DFT results

Formula; Symmetry; Case; Functional; Shortest interatomic distance to Cl at the core in charge state -1 [Å]; Löwdin Q(Cl), core site, charge state -1 [e]; Distance from the dislocation core center to the most stable site, q = -1 [Å]; Excess Voronoi volume, in the undecorated dislocation core, of the lowest-energy site for defect charge -1 [%]
Si; Fd-3m; interstitial chlorine atom at a 30° Shockley partial dislocation, Burgers vector 1/6⟨112⟩, line along ⟨110⟩, glide plane (111), core structure: glide set, with its core atoms paired along the line, one defect per 15.4 Å of line; r²SCAN; 2.56; -0.33; 0.1; 3.2